DFT results

r²SCAN+rVV10 predicts that Ag3SbTe3 (Pnma) has a shear modulus of 8 GPa and a Young's modulus of 22 GPa.
r²SCAN+rVV10 gives the (001) surface plane of InAsS (Pnma) an IP of 5.51 eV.